Simulation summary

InGaZnO₄ with an amorphous structure, O atom (bonded to 2 Ga and 1 Zn; 2.80 Å from the defect) at an O vacancy holding two H (charge 0; as two H on metals; the missing O was bonded to 1 Ga and 3 Zn; nearest metals Zn at 1.7 Å, Zn at 1.9 Å, Zn at 2.5 Å, Ga at 3.1 Å and In at 3.4 Å) by HSE06 on r²SCAN geometries (remark: such values missed their lab check; a learned potential made the glass) => ¹⁷O quadrupolar coupling constant C_Q 3.41 MHz